Q: What does r²SCAN+U give for KSrUCl₆ (P3̄1c, No. 163)?
A: The depth of the opposite-spin VBM below the overall VBM is 3.29 eV and the E_CBM(opposite spin) − E_CBM is 0.39 eV.

Q: What does r²SCAN+U give for CuMn₅(PO₄)₆ (P1, No. 1)?
A: The depth of the opposite-spin VBM below the overall VBM is 0.10 eV and the E_CBM(opposite spin) − E_CBM is 0.98 eV.

Q: What does r²SCAN+rVV10 give for Gd₂(C₃H₂O₆)₃·6H₂O (R32, No. 155)?
A: The depth of the opposite-spin VBM below the overall VBM is 0.01 eV and the E_CBM(opposite spin) − E_CBM is 0.13 eV.

Task: estimate the r2SCAN meta-GGA result for LiBaEuO3 (Cmcm).
Answer: depth of the opposite-spin VBM below the overall VBM 1.17 eV and E_CBM(opposite spin) − E_CBM 2.33 eV

Q: What does r²SCAN+U give for NbVO4 (C2221)?
A: The depth of the opposite-spin VBM below the overall VBM is 2.45 eV and the E_CBM(opposite spin) − E_CBM is 0.05 eV.

Task: estimate the r²SCAN+rVV10 result for Cs₂NbBr₆ (Fm3̄m, No. 225).
Answer: depth of the opposite-spin VBM below the overall VBM 1.68 eV and E_CBM(opposite spin) − E_CBM 0.47 eV

Q: What does r²SCAN+U give for CaNi₃(CO₃)₄ (R32, No. 155)?
A: The depth of the opposite-spin VBM below the overall VBM is 0.21 eV and the E_CBM(opposite spin) − E_CBM is 0.17 eV.

Q: What does r²SCAN+U give for KCuPuBr₅ (C2/c, No. 15)?
A: The depth of the opposite-spin VBM below the overall VBM is 0.07 eV and the E_CBM(opposite spin) − E_CBM is 1.77 eV.

Task: estimate the r2SCAN meta-GGA result for Bi₂Cu₅B₄O₁₄ (P1̄, No. 2).
Answer: depth of the opposite-spin VBM below the overall VBM 0.01 eV and E_CBM(opposite spin) − E_CBM 0.04 eV

Q: What does r²SCAN+rVV10 give for CH₄EuNaO₇P₂ (P2₁/c, No. 14)?
A: The depth of the opposite-spin VBM below the overall VBM is 0.11 eV and the E_CBM(opposite spin) − E_CBM is 3.88 eV.

Task: estimate the r2SCAN meta-GGA result for Eu6PoO12 (R-3).
Answer: depth of the opposite-spin VBM below the overall VBM 1.25 eV and E_CBM(opposite spin) − E_CBM 0.67 eV

Task: estimate the r2SCAN meta-GGA result for Ba₃SrRhO₆ (R3̄c, No. 167).
Answer: depth of the opposite-spin VBM below the overall VBM 0.16 eV and E_CBM(opposite spin) − E_CBM 2.10 eV

Q: What does r2SCAN meta-GGA give for K₆AmO₆ (R3̄, No. 148)?
A: The depth of the opposite-spin VBM below the overall VBM is 0.99 eV and the E_CBM(opposite spin) − E_CBM is 1.55 eV.

Q: What does r²SCAN+rVV10 give for GdInCl₆ (C2, No. 5)?
A: The depth of the opposite-spin VBM below the overall VBM is 0.10 eV and the E_CBM(opposite spin) − E_CBM is 0.04 eV.

Task: estimate the r²SCAN+rVV10 result for Fr₂FeSe₂ (Ibam, No. 72).
Answer: depth of the opposite-spin VBM below the overall VBM 0.42 eV and E_CBM(opposite spin) − E_CBM 0.15 eV

Task: estimate the r2SCAN meta-GGA result for Na₄Pu₃MoN₈ (Cm, No. 8).
Answer: depth of the opposite-spin VBM below the overall VBM 0.71 eV and E_CBM(opposite spin) − E_CBM 0.90 eV